First-principles data

Compound, Symmetry, Functional, Magnetic moment [μB per atom]
hexagonal Nb3O6Y, "P6322, No. 182", r²SCAN, 0.00
monoclinic NaSbSnZn, "P21, No. 4", r²SCAN, 0.00
Li2AgPS4, Pmn21, HSE06+D3, 0.00
orthorhombic Br5Cs3TeZr, "Cmmm, No. 65", r2SCAN+rVV10, 0.00
CrHfSbO6, Pnc2, r2SCAN+U, 0.00
monoclinic AlGaTe5, "Cm, No. 8", r2SCAN+rVV10, 0.00
BeSiO3, Ibam, HSE, 0.00
hexagonal Cs2KSb, "P63/mmc, No. 194", HSE06+D3, 0.00
GeSiHI, P3m1, r2SCAN+rVV10, 0.00
orthorhombic CoWZr, "Imma, No. 74", r²SCAN, 0.00
tetragonal Cu2NiZn, "P4/mmm, No. 123", r²SCAN, 0.00
monoclinic Li2S3Ti, "C2/m, No. 12", r²SCAN, 0.00
pyrite-type MgTe2, -, HSE, 0.00
hexagonal LaO6Ta3, "P63/mcm, No. 193", HSE, 0.00
rhombohedral Cr3O6V, "R3, No. 146", r2SCAN+U+rVV10, 0.10
Ca2Pb3Si3O11, P-6, r²SCAN, 0.00